DFT results

Calculations on AgGe2Te3 [C2/m] with HSE06 yield a calculated E_g of 0.0 eV.
Calculations on Ag2ZrF7 [Cmcm] with PBE0 yield a calculated E_g of 3.5 eV.
With HSE06+D3, we obtain for Sr2TeI2 [R-3m] a calculated E_g of 3.5 eV.
Calculations on PbCaSr [Pnma] with HSE06 yield a calculated E_g of 0.6 eV.
Calculations on CaGeO3 [P-1] with r2SCAN yield a calculated E_g of 4.1 eV.
Calculations on RhTe6I3 [R-3c] with HSE06+D3 yield a calculated E_g of 1.4 eV.
With HSE06, we obtain for MgTeO4 [P2/c] a calculated E_g of 3.6 eV.
With HSE06, we obtain for Cu2CdSnTe3S [Cm] a calculated E_g of 0.7 eV.
When Ag2CO3 (P21/m) is measured, the band gap is 2.5 eV (monoclinic). With HSE06, we obtain for monoclinic Ag2CO3 a calculated E_g of 2.1 eV.
Calculations on MgAg2GeSe4 [I-4] with HSE06 yield a calculated E_g of 1.6 eV.
Calculations on Ga2AgLiS4 [I-4] with HSE06 yield a calculated E_g of 3.2 eV.
With HSE06, we obtain for KLaSiC4N8 [P21212] a calculated E_g of 5.3 eV.